DFT results

zinc blende Al0.67Sc0.33N with La on 8.33% of the cation sites, stress-free, one quasi-random Al28Sc16La4N48 cell; DFT (PBEsol) (remark: not checked against measurements); ΔE relative to wurtzite: 116.8 meV per formula unit
zinc blende AlN with La on 16.7% of the cation sites, stress-free, one quasi-random Al40La8N48 cell; HSE06 on r2SCAN+rVV10 geometries (remark: not checked against measurements); ΔE relative to wurtzite: -55.1 meV per formula unit
h-BN-like Al0.67Sc0.33N with 12.5% Hf and 4.17% compensating vacancies on the cation sublattice, constrained to be planar, zero stress, one Al24Sc16Hf6N48 special quasirandom structure (SQS); r2SCAN+rVV10 (remark: not checked against measurements); ΔE relative to wurtzite: 38.0 meV per formula unit
sphalerite-type Al0.75Sc0.25N with In occupying 4.17% of the cation sublattice, zero stress, one Al34Sc12In2N48 special quasirandom structure (SQS); DFT (LDA) (remark: not checked against measurements); ΔE relative to wurtzite: 92.4 meV per formula unit